{"formula": "Li2Cu2TeO6", "sg": "No. 12", "case": "neutral copper vacancy (V_Cu), 33-atom cell", "xc": "optPBE-vdW", "total spin moment per cell [μB]": 0.999, "maximum local spin moment [μB]": 0.526}
{"formula": "magnesium cadmium zinc oxide Mg3CdZn3O7", "sg": "No. 8", "case": "neutral zinc vacancy (V_Zn) (site 3 of 3), 28-atom cell", "xc": "r²SCAN+rVV10", "total spin moment per cell [μB]": 2, "maximum local spin moment [μB]": 0.526}
{"formula": "Cd3Hg2Zn2S7", "sg": "R3m", "case": "P substituting for S (next to 3 Cd and 1 Hg), 14.3% P", "xc": "optB88-vdW+U", "remark": "doubtful", "total spin moment per cell [μB]": 0.102, "maximum local spin moment [μB]": 0.037}
{"formula": "Zn8S4Se3Te", "sg": "No. 25", "case": "neutral zinc vacancy (V_Zn) (site 4 of 5), 32-atom cell", "xc": "DFT-LDA", "remark": "doubtful", "total spin moment per cell [μB]": 0.400, "maximum local spin moment [μB]": 0.137}
{"formula": "In2GaAlP4", "sg": "Pc", "case": "neutral In-on-P antisite (next to 1 Al, 2 Ga and 1 In), 32-atom cell", "xc": "r²SCAN", "remark": "doubtful: the moment doesn't fit the electron count, so bands are partly filled on this k-mesh", "total spin moment per cell [μB]": 1.333, "maximum local spin moment [μB]": 0.157}
{"formula": "Ba2OFAt", "sg": "No. 12", "case": "sodium substitutional on barium (Na_Ba) (5-fold site), 1 in 12", "xc": "r²SCAN+rVV10", "total spin moment per cell [μB]": 1, "maximum local spin moment [μB]": 0.472}
{"formula": "wurtz-kesterite Cu2ZnSiS4", "case": "bismuth substitutional on silicon (Bi_Si), 1 in 4", "xc": "r²SCAN", "total spin moment per cell [μB]": 1, "maximum local spin moment [μB]": 0.120}
{"formula": "3R-GaSe", "case": "hafnium substitutional on gallium (Hf_Ga) (site 2 of 2), 1 in 14", "xc": "r²SCAN", "total spin moment per cell [μB]": 1, "maximum local spin moment [μB]": 0.366}
{"formula": "rock-salt PbSe", "sg": "Fm-3m", "case": "Hf substituting for Pb, 3.7% Hf", "xc": "DFT-LDA", "total spin moment per cell [μB]": 0.010, "maximum local spin moment [μB]": 0.002}
{"formula": "gadolinium copper oxide GdCuO2", "sg": "No. 194", "case": "indium substitutional on gadolinium (In_Gd), 1 in 8", "xc": "r²SCAN", "total spin moment per cell [μB]": 49, "maximum local spin moment [μB]": 6.913}
{"formula": "Mg6S5Se", "sg": "No. 12", "case": "arsenic substitutional on selenium (As_Se), 1 in 6", "xc": "WC", "total spin moment per cell [μB]": 1, "maximum local spin moment [μB]": 0.461}
{"formula": "lanthanum vanadium platinum silicide La2VPt3Si4", "sg": "No. 115", "case": "zinc substitutional on silicon (Zn_Si) (site 2 of 3), 1 in 16", "xc": "r²SCAN", "remark": "doubtful", "total spin moment per cell [μB]": 8.68}
{"formula": "InAl2PAs2", "sg": "No. 156", "case": "tin substitutional on aluminum (Sn_Al) (site 4 of 4), 1 in 16", "xc": "optB88-vdW", "remark": "doubtful: the moment doesn't fit the electron count, so bands are partly filled on this k-mesh", "total spin moment per cell [μB]": 0.556, "maximum local spin moment [μB]": 0.086}
{"formula": "indium gallium aluminum nitride In2GaAl3N6", "sg": "No. 6", "case": "silicon substitutional on nitrogen (Si_N) (site 2 of 6), 16.7% Si", "xc": "WC", "remark": "doubtful", "total spin moment per cell [μB]": 0.169, "maximum local spin moment [μB]": 0.043}
{"formula": "In2Ga6P7As", "sg": "No. 8", "case": "neutral phosphorus-on-gallium antisite defect (P_Ga) (site 4 of 4), 32-atom cell", "xc": "HSE", "total spin moment per cell [μB]": 0.000, "maximum local spin moment [μB]": 0.000}
{"formula": "indium telluride In7Te10", "sg": "No. 155", "case": "iron substitutional on indium (Fe_In) (site 1 of 3), 1 in 14", "xc": "vdW-DF2", "total spin moment per cell [μB]": 5, "maximum local spin moment [μB]": 3.535}
{"formula": "strontium magnesium sulfide Sr2MgS3", "sg": "No. 164", "case": "neutral strontium vacancy (V_Sr), 24-atom cell", "xc": "BLYP", "remark": "doubtful: the moment doesn't fit the electron count, so bands are partly filled on this k-mesh", "total spin moment per cell [μB]": 1.826, "maximum local spin moment [μB]": 0.176}
{"formula": "KIO2F2", "sg": "No. 29", "case": "germanium substitutional on iodine (Ge_I), 1 in 4", "xc": "r²SCAN", "total spin moment per cell [μB]": 1, "maximum local spin moment [μB]": 0.315}
{"formula": "SiBiTe3", "case": "Ge substituting for Bi in a sheet, 1 in 6", "xc": "DFT-LDA", "remark": "doubtful", "total spin moment per cell [μB]": 0.067, "maximum local spin moment [μB]": 0.008}
{"formula": "lanthanum cobalt copper oxide La2CoCuO6", "sg": "No. 148", "case": "neutral oxygen interstitial (O_i), 40-atom cell", "xc": "HSE", "total spin moment per cell [μB]": 8}
{"formula": "Y3CTe", "sg": "No. 63", "case": "gadolinium substitutional on yttrium (Gd_Y) (14-fold site), 1 in 18", "xc": "GGA-PBEsol", "remark": "doubtful", "total spin moment per cell [μB]": 7.738}
{"formula": "potassium copper sulfide KCuS", "sg": "No. 194", "case": "neutral copper interstitial (Cu_i), 24-atom cell", "xc": "GGA-PBEsol", "total spin moment per cell [μB]": 0.918, "maximum local spin moment [μB]": 0.131}
{"formula": "magnesium cadmium zinc telluride MgCdZn4Te6", "sg": "No. 1", "case": "neutral interstitial hydrogen atom (H_i), 36-atom cell", "xc": "r²SCAN+D3(BJ)-ATM", "total spin moment per cell [μB]": 1, "maximum local spin moment [μB]": 0.142}
{"formula": "AgAlSe2O8", "sg": "No. 12", "case": "tantalum substitutional on selenium (Ta_Se), 1 in 8", "xc": "r²SCAN", "total spin moment per cell [μB]": 1, "maximum local spin moment [μB]": 0.367}